Calculated properties

Within PBEsol, a single Pt adatom on Si(111), with one F on each top Si atom (remark: the same calculation in r2SCAN+rVV10 missed its lab check on barriers; the adatom is metastable, as it's lower once it enters or rearranges the surface; it lies within the top layers, so is no ordinary adatom; the saddle lies beneath the surface; an idealized termination) is found to have a hopping diffusion barrier in the easiest direction of 0.318 eV.
Within PBEsol, an osmium adatom on rhodium (100) (remark: the same calculation in r2SCAN+rVV10 missed its lab check on barriers) is found to have a hopping diffusion barrier in the easiest direction of 1.467 eV and a barrier for exchange with a surface atom of 0.718 eV.
a single W adatom on Mo(110) with Mg in a quarter of its top layer was studied in PBEsol (remark: not checked against measurements; the added element's arrangement is assumed), where its hopping diffusion barrier in the easiest direction equals 2.348 eV and its barrier for exchange with a surface atom equals 2.129 eV.
Within r2SCAN+rVV10, a single V adatom on bare MgO(100) (remark: this method missed its lab check on barriers; functionals disagree on its spin) is found to have a hopping diffusion barrier in the easiest direction of 0.397 eV.
Within r2SCAN+rVV10, one adsorbed Ge atom on the bare (110) surface of InAs (remark: this method missed its lab check on barriers) is found to have a hopping diffusion barrier in the easiest direction of 0.477 eV and a hopping diffusion barrier in the second easiest direction of 0.864 eV.
Within r2SCAN+rVV10 in VASP, an isolated Ge adatom on a 1T-SnS2 monolayer (remark: this method missed its lab check on barriers; may depend on the cell and k-mesh) is found to have a hopping diffusion barrier in the easiest direction of 0.307 eV.
a rhenium adatom on titanium (0001) was studied in PBEsol (remark: the same calculation in r2SCAN+rVV10 missed its lab check on barriers; the program warned about an electronic state), where its hopping diffusion barrier in the easiest direction equals 0.284 eV.
one Co atom adsorbed on two Cu monolayers grown pseudomorphically on Ir(111) was studied in r2SCAN+rVV10 (remark: not checked against measurements; the added element's arrangement is assumed), where its hopping diffusion barrier in the easiest direction equals 0.058 eV and its barrier for exchange with a surface atom equals 0.319 eV.
Within r2SCAN+rVV10, a silver adatom on vanadium (110) (remark: this method missed its lab check on barriers; the slab's magnetism may be an artefact) is found to have a hopping diffusion barrier in the easiest direction of 0.179 eV.
Within r2SCAN+rVV10, a single Ir adatom on Ag(111) under 3% of biaxial compression (remark: not checked against measurements; functionals disagree on its spin) is found to have a hopping diffusion barrier in the easiest direction of 0.046 eV.
a single Na adatom on monolayer WS2 was studied in PBEsol (remark: the same calculation in r2SCAN+rVV10 missed its lab check on barriers), where its hopping diffusion barrier in the easiest direction equals 0.064 eV.